{"compound": "interface between a-Ti2Y2O7 and 1L MoS2", "method": "r2SCAN", "remark": "a learned potential made the glass; this method failed its lab check", "density of the dielectric [g/cm^3]": 4.333, "gate dielectric optical permittivity ε_opt": 4.188}
{"compound": "interface between a-MgZrO3 and 4H-SiC", "method": "r2SCAN", "remark": "a learned potential made the glass", "density of the dielectric [g/cm^3]": 4.395, "gate dielectric optical permittivity ε_opt": 3.787}
{"compound": "interface between a-Ga0.8Zr0.2O1.6 and GaN", "method": "r2SCAN", "remark": "a learned potential made the glass", "density of the dielectric [g/cm^3]": 4.921, "gate dielectric optical permittivity ε_opt": 3.559}
{"compound": "interface between a-Zn0.9Si0.1O1.1 and 4H-SiC", "method": "r2SCAN", "remark": "a learned potential made the glass", "density of the dielectric [g/cm^3]": 4.844, "gate dielectric optical permittivity ε_opt": 3.668}
{"compound": "interface between a-SiO2 and Si3Ge", "method": "r2SCAN", "remark": "a learned potential made the glass; this method failed its lab check", "density of the dielectric [g/cm^3]": 2.308, "gate dielectric optical permittivity ε_opt": 2.179}
{"compound": "interface between a-Tm0.7Al0.3O0.91N0.39 and Si", "method": "r2SCAN", "remark": "a learned potential made the glass; this method failed its lab check", "density of the dielectric [g/cm^3]": 7.761, "gate dielectric optical permittivity ε_opt": 4.187}
{"compound": "interface between a-LuPrO3 and 1L WS2", "method": "r2SCAN", "remark": "a learned potential made the glass; this method failed its lab check", "density of the dielectric [g/cm^3]": 7.798, "gate dielectric optical permittivity ε_opt": 3.979}
{"compound": "amorphous Ca0.7La0.3O1.15 on GaN", "method": "r2SCAN", "remark": "a learned potential made the glass", "density of the dielectric [g/cm^3]": 3.785, "gate dielectric optical permittivity ε_opt": 3.423}